Calculated properties

We ran r2SCAN ΔSCF on an added Si atom (bonded to 9 Ru at 2.48 to 2.82 Å; in the electrode's outer plane) at Si on Ru's site (in the electrode's outer plane) in a stack of Ru(0001)/a-SiO₂/Ru(0001) stack with 1.1 extra O atoms per nm² (remark: atoms' shifts narrowly missed their lab check; one small model of the interface; the oxide's binding energies are probably too high) and found that its core-level Si 2p binding energy (from the Fermi level, calibrated to one measured line) is 99.63 eV.
We ran rev-vdW-DF2//r2SCAN+rVV10 on the reaction Ga(DME)* + 3 F* → Ga vacancy + GaF3(DME)(g) (DME = 1,2-dimethoxyethane) at a top Ga atom (originally bonded to 5 F) on GaF3(01-12) at its fivefold site (2.01 nm² cell) (remark: not checked against measurements) and found that its desorption energy of the etch product is 4.07 eV.
When the reaction Mn(CH3COO)* + Cl* → Mn vacancy + MnCl(CH3COO)(g) at a top Mn atom (originally bonded to 5 Cl) on MnCl2(10-14) (1.58 nm² cell) is calculated with RPBE//r2SCAN+rVV10 (remark: not checked against measurements), the desorption energy of the etch product is 0.79 eV.
When the polar Pca2₁ phase of ZrO₂ with 6.25 cat.% Er and compensating vacancies on 1.56% of O sites ((111) film at 0% biaxial strain, one quasi-random Zr30Er2O63 cell, uniform polarization reversal with oxygen crossing the cation planes, through Pbcm) is calculated with r2SCAN meta-GGA (remark: the same calculation in r2SCAN+rVV10 missed its lab check; real films switch at far lower fields), the intrinsic coercive field from the path's steepest slope (forward) is 16.5 MV/cm and the intrinsic coercive field from the path's steepest slope (backward) is 15.3 MV/cm.
When the aqueous cleavage of the Ge-H bond of GeH3-H by HF with H3O⁺ (3 further explicit waters, etchant at 1 mol/L, its parts already together, direct path with no adduct) is calculated with PBE0-D3(BJ)/SMD//B3LYP-D4 (remark: this method missed its lab check; ωB97M-V's barriers for Ge and SiGe are far above those from measured etch rates), the Gibbs energy barrier at 25 °C (largest rise from the reactants or any minimum reached first) is 128.1 kJ/mol and the log10 of the Eyring rate per bond in s⁻¹ (25 °C, 1 mol/L of preassociated etchant) is -9.6.
We ran G₀W₀@r2SCAN + r2SCAN relaxation energies on Re_Ga in ordered Ga₀.₈₇₅Al₀.₁₂₅As [F-43m, No. 216] (an ordered alloy, on the 4a site with 4 As neighbours at a mean 2.46 Å) (remark: spin-orbit coupling matters here, and is left out; less sure for a partly filled d or f shell; not converged with the cell's size; not checked against measurements) and found that its transition level above valence band (+1/0) is 0.40 eV.
We ran RPBE ΔSCF on r2SCAN+rVV10 geometries on a surface Ti atom (bonded to 3 N, and to O and Ru of the adsorbate; 0.2 Å above the adsorbate-free surface's top heavy atom) beside reacted RuO4 (split into Ru (on Ti) and 4 × O (on Ti)) on bare TiN(111), ending in Ti (coverage 1.08 per nm²) (remark: its lab check passed, but had no case like this; its calibration, in a metal, may not carry over; other products may be lower) and found that its core-level Ti 2p3/2 binding energy (from the Fermi level, calibrated to one measured line) is 454.64 eV.
When polar orthorhombic (Pca21) ZrO2 with Ba on 6.25% of the cation sites and compensating vacancies on 3.12% of the O sites ((111) film at +2% biaxial strain, one quasi-random Zr30Ba2O62 cell, uniform polarization reversal with oxygen crossing the cation planes, through Pbcm) is calculated with r2SCAN+rVV10 (remark: this method missed its lab check; the polar phase is strongly distorted; real films switch at far lower fields), the intrinsic coercive field from the path's steepest slope (forward) is 14.0 MV/cm and the intrinsic coercive field from the path's steepest slope (backward) is 13.9 MV/cm.
When the recoil ejection of In from the surface of reconstructed OH-terminated a-InGaZnO₄ surface (kick along the outward normal to the In atom, which has 6 In-O bonds to the surface and lies 2.19 Å below the highest atom, 1.16 nm² cell at 0 K) is calculated with r2SCAN molecular dynamics (remark: not checked against measurements; a learned potential made the glass), the outward kinetic energy left to the In(OH)3 once it has escaped (estimated after a recoil of 10.87 eV) is 0.73 eV, the outward kinetic energy left to the In(OH)3 once it has escaped (estimated after a recoil of 12.14 eV) is 1.71 eV and the outward kinetic energy left to the In(OH)2 once it has escaped (estimated after a recoil of 17.65 eV) is 5.84 eV.
We ran HSE06 hybrid DFT on Ptᵢ in FeSi-type ruthenium monosilicide (remark: a lower state may be missing; a charge may not be stable; a further charge may be stable; this method missed its lab check) and found that its highest stable charge is 1 e and its lowest stable charge is -2 e.
When a regular C-C bond near the interface of SiO2 on the polar faces of 4H-SiC (model 4) (1.1 Å into the 4H-SiC from interface 1, the Si face, (0001), of 4H-SiC against SiO2, total charge 0, reaction: C-C + H2S → C-SH + H-C) is calculated with r2SCAN+rVV10 (remark: one path at one site in one model; an end point may not be fully relaxed; more than one step, with one saddle converged; the path dips below its end; not checked against measurements), the reverse barrier is 1.54 eV.
When Cu on Ge's site in rutile GeO2 [P42/mnm] (charge -2, spin 1/2, about C2h symmetry, nucleus: O with 3 Ge at 1.87 to 1.90 Å, 4.44 Å from the atom with the most spin, mean of 4 alike) is calculated with r2SCAN on HSE06 geometries, the quadrupole coupling eQVzz/h of ¹⁷O is 8.02 MHz and the net spin on the atom (in its Voronoi cell) is 0.004 electrons.